Computed values

With r2SCAN+rVV10, we obtain for a monoclinic Zr8N2O(0 1 0) slab in C2/m (11.5 Å thin film) a γ_surf of 2.38 J m-2.

Calculations on an orthorhombic CaLiSb(0 0 1) slab in Pnma (8.2 Å thin film) with PET-MAD-S 1.6 (machine-learned potential) yield a γ_surf of 0.77 J m-2.

Calculations on a hexagonal Mo2VTiN4(11-20) slab in P-6m2 (7.0 Å thin film) with PET-OMat-S (machine-learned potential) yield a γ_surf of 2.32 J m-2.

With LDA, we obtain for a 4H-silver(11-20) slab (4.3 Å thin film) (remark: doubtful: it includes the strain energy of another functional's geometry) a γ_surf of 1.36 J m-2. Measurements on Ag (Fm-3m) find a mean surface energy of 1.12 J/m² (solid at melting point).

With SevenNet-0 (machine-learned potential), we obtain for a rhombohedral Ni2PdPt(11-20) slab in R3m (5.3 Å thin film) a γ_surf of 1.88 J m-2.

Calculations on an orthorhombic Rh3MnSc2(0 1 0) slab in Cmmm (13.1 Å thin film) with HSE06 (remark: doubtful: it includes the strain energy of another functional's geometry) yield a γ_surf of 1.99 J m-2.

Calculations on a tetragonal PtRh2(1 0 0) slab in I4/mmm (9.5 Å thin film) with PET-OMAD-S (machine-learned potential) yield a γ_surf of 2.53 J m-2.

With MS0, we obtain for a hexagonal CuMgSb(10-10) slab in P6_3mc (7.5 Å thin film) (remark: doubtful: it includes the strain energy of another functional's geometry) a γ_surf of 0.98 J m-2.

Calculations on the (100) surface of Rh3Cu in I4/mmm (3.7 Å film) with HSE06 (remark: doubtful: it includes the strain energy of another functional's geometry) yield a γ_surf of 2.19 J m-2.

With r²SCAN, we obtain for a monoclinic Ni6PdFe3(0 1 0) slab in P2_1/m (8.1 Å thin film) a γ_surf of 1.97 J m-2.

With HSE06, we obtain for a hexagonal AgSc6Te2(10-10) slab in P-62m (13.5 Å thin film) (remark: doubtful: it includes the strain energy of another functional's geometry) a γ_surf of 0.93 J m-2.

Calculations on a tetragonal AuNbHf(1 0 0) slab in P4/nmm (6.8 Å thin film) with HSE06 (remark: doubtful: it includes the strain energy of another functional's geometry) yield a γ_surf of 2.23 J m-2.

With BEEF-vdW, we obtain for the (100) surface of TiTa2W2Mo4 in C2/m (12.8 Å film) (remark: doubtful: it includes the strain energy of another functional's geometry) a γ_surf of 3.24 J m-2.

With MACE-MPA-0 (machine-learned potential), we obtain for a tetragonal KRb4I5(1 1 0) slab in I4/mmm (14.5 Å thin film) a γ_surf of 0.08 J m-2.

With r²SCAN, we obtain for a zinc-blende aluminum arsenide(1 1 0) slab in F-43m (8.0 Å thin film) a γ_surf of 0.85 J m-2.

With PBEsol, we obtain for a cubic elpasolite InKCs2Cl6(1 1 0) slab (7.7 Å thin film) a γ_surf of 0.14 J m-2.